Calculations on decomposition of adsorbed SiH3SiHSiH3 to adsorbed SiH3SiH and adsorbed SiH3 on Co/Si-terminated CoSi2(110) with harmonic transition-state theory on optB88-vdW//rev-vdW-DF2 (remark: the same calculation in rev-vdW-DF2 missed its lab check on barriers; an adsorbate has partly split; the barrier may be far too high, as the path may not begin at the reactant's lowest pose; no saddle, as the path falls straight to the products) yield a log10(k1/s⁻¹), forward step, T = 200 °C of 7.5, a log10(k1/s⁻¹), forward step, T = 300 °C of 8.6 and a log10(k1/s⁻¹), forward step, T = 400 °C of 9.3.

Calculations on the gas-phase reaction ZrBr3 → ZrBr2 + Br with a collision-limit estimate on ωB97M(2)//PBE0-D3(BJ) (remark: not checked against measurements; a ground state's spin is unsure) yield a log10 of the upper limit to the high-pressure-limit rate constant (s⁻¹) at 200 °C of -32.0, a log10 of the upper limit to the high-pressure-limit rate constant (s⁻¹) at 300 °C of -23.4 and a log10 of the upper limit to the high-pressure-limit rate constant (s⁻¹) at 400 °C of -17.4.

With PBE0-D3(BJ)//ωB97X-D3(BJ), we obtain for the gas-phase dissociation Rh(acac)(cod) → Rh(cod) + acac (acac: acetylacetonato, cod: 1,5-cyclooctadiene) (remark: not checked against measurements) a bond dissociation energy (BDE) at 0 K of 4.22 eV.

With scalar-relativistic r²SCAN, we obtain for the Ne + Zr system (two neutral atoms in free space) (lowest electronic state found, positive if the Zr end is positive) a net electric dipole at a pair distance of 1.1 Å of -1.70 D, a net electric dipole at a pair distance of 1.2 Å of -1.78 D, a net electric dipole at a pair distance of 1.3 Å of -1.72 D, a net electric dipole at a pair distance of 1.4 Å of -1.65 D, a net electric dipole at a pair distance of 1.5 Å of -1.60 D and a net electric dipole at a pair distance of 1.6 Å of -2.12 D.

With HSE06 on r²SCAN geometries, we obtain for an O atom (bonded to 1 Ga and 3 Zn; 3.62 Å from the defect) at an O vacancy (charge 0; the missing O was bonded to 3 In and 1 Zn; nearest metals Zn at 1.7 Å, In at 1.8 Å, In at 2.6 Å, In at 3.1 Å and In at 3.3 Å) in amorphous InGaZnO4 quenched at 3 K/ps (remark: such values missed their lab check; a learned potential made the glass; the sign means little, as η is near 1) a ¹⁷O QCC (C_Q) of 2.88 MHz.

With LAK on r²SCAN geometries, we obtain for a Ga atom (bonded to 5 O at 1.86 to 2.00 Å) in amorphous phase of In-Ga-Zn-O with 4:2:3 cation stoichiometry (defect-free, quenched sample 4) (remark: such values missed their lab check; a learned potential made the glass) a ⁷¹Ga QCC (C_Q) of 7.5 MHz.

Calculations on the reaction N(CH3)2* → CH3NCH2* + H* on Si/Ti-terminated C54-TiSi2(131) (axes a < b < c) with harmonic transition-state theory on rev-vdW-DF2 (remark: this method missed its lab check on barriers) yield a log10(k1/s⁻¹), forward step, T = 200 °C of 1.3, a log10(k1/s⁻¹), forward step, T = 300 °C of 3.1, a log10(k1/s⁻¹), forward step, T = 400 °C of 4.3 and a log10 of the reverse rate constant in s⁻¹ at 300 °C, per site at unit coverages of 4.0.

Calculations on a substitutional Tl dopant in silicon (in its lowest form at each charge) with r²SCAN yield a relaxation volume in charge state -1 with the Fermi level at the valence band maximum of 12.1 Å3, a defect relaxation volume in charge state -1 at EF = E_CBM of 14.9 Å3, a ∂E^f/∂ε_biax, (001) plane, tensile ε > 0, q = -1, EF = VBM of -93 meV/% and a dE^f/dε under [110] uniaxial tension, charge state -1, EF = EV of -43 meV/%.

Calculations on an unsupported 8-cation-layer ZrO2 (011) slab cleaved from the antipolar Pbca phase (indexed on a 10.1 × 5.3 × 5.1 Å cell, with 3 H2O taken up on each face per 74 Å² cell) with r²SCAN+rVV10 (remark: not checked against measurements; sensitive to the arrangement of H) yield a bulk-referenced out-of-plane strain between cation planes 7 and 8 (labeled from the higher-vacuum-level side) of -4.1 %.

With ωB97M-V//ωB97X-D3(BJ), we obtain for the gas-phase electron-impact dissociative ionization e + Sc(OH)3 → Sc(OH)2⁺ + OH + 2e (remark: not checked against measurements) a 0 K thermochemical limit for the reaction of 11.38 eV.

With ωB97M-V//ωB97X-D3(BJ), we obtain for gaseous HfF4(SMe2) (name: (dimethyl sulfide)tetrafluorohafnium) an energy change on geometry relaxation after vertical ionization of the neutral (cation breaks into loosely associated fragments) of -1.18 eV.

Calculations on the process e⁻ + In(NH2) → In⁻ + NH2 (DEA, gas phase) with CCSD(T)//ωB97X-D3(BJ) (remark: not checked against measurements; an atom's spin-orbit lowering may be too small) yield a 0 K thermochemical limit for the reaction of 2.75 eV.

With ωB97M-V//ωB97X-D3(BJ), we obtain for the gas-phase oxidative addition of H2O to Ru(dmbd)(CO)2 to give RuH(dmbd)(OH)(CO)2 (dmbd: 2,3-dimethylbutadiene) (remark: this method missed its lab check on activation energies; part of the path wasn't followed, so the barrier may be higher) an enthalpy of the singlet transition state relative to the separated reactants at 298 K of 89.1 kJ/mol.

With ωB97M-V//ωB97X-D3(BJ), we obtain for the gas-phase electron-impact dissociative ionization e + LaCl3(NH3) → LaCl2(NH3)⁺ + Cl + 2e (remark: not checked against measurements) a 0 K thermochemical limit for the reaction of 10.76 eV.

With RPBE//r²SCAN+rVV10, we obtain for the etch reaction Rh(s) + 2 HCl(g) + CO(g) → RhCl2(CO)(g) + H2(g) of bulk Rh in Fm-3m (remark: only r2SCAN+rVV10 has a lab check's verdict) an overall reaction energy per atom removed of 0.46 eV.

Calculations on gaseous SiMeEt (name: ethyl(methyl)silicon) with r²SCAN-D4//ωB97X-D3(BJ) (remark: not checked against measurements) yield a vertical ionization energy of 7.84 eV, an AIE of 7.36 eV, an electron affinity (vertical) of 0.57 eV and a VDE (anion) of 0.77 eV.